First-principles data

We ran r²SCAN+rVV10 on the reaction GaCl(g) → GaCl* (adsorption of a growth species) on clean GaN(0001)-2×2 with Ga adatoms (1.05 nm² cell) (remark: not checked against measurements) and found that its adsorption energy E_ads (negative if bound) is -1.98 eV.
We ran rev-vdW-DF2 on the splitting of Ti(CH3)Cl* into TiCl* and CH3* on the Al3Ti(110) surface with aluminum as the outermost layer and found that its breaking Ti-C bond distance at the TS is 3.72 Å, its imaginary frequency of the transition state (magnitude, rigid slab) is 22 cm-1, its Bader charge on the adsorbate in the transition state (net) is -0.37 e and its zero-point energy contribution to the forward activation barrier is 0.00 eV.